r²SCAN gives LiRuO3 (R32) a density of 5.06 g/cc, a decomposition energy ΔE_d (compound minus competing phases) of 22 meV/atom and a crystal binding energy relative to isolated atoms of 4.72 eV per atom.